DFT results

Sr2RuS4 [No. 139] / DFT-PBEsol / DOS within ~0.2 eV of EF 0.669 states/eV per atom
La2Au4Zn2AlGa [No. 21], +3.6% shear strain between [100] and [010] / hybrid DFT (HSE06) (remark: doubtful: the k-mesh, or the interpolation on it, may be too coarse) / DOS within ~0.2 eV of EF 0.543 states/eV per atom